Calculated properties

compound; case; method; remark; typical distance from Ti to the nearest Ti [Å]; typical distance from Ti to the nearest N [Å]; typical distance from Ti to the nearest Ta [Å]; typical distance from N to the nearest N [Å]; typical distance from N to the nearest Ta [Å]; typical distance from Ta to the nearest Ta [Å]
Ta48Ti12N40 with an amorphous structure; formed by rapid cooling of the melt; GGA-PBEsol; "one sample is partly crystalline; a learned potential made the glass"; 2.91; 2.02; 2.81; 2.71; 2.07; 2.79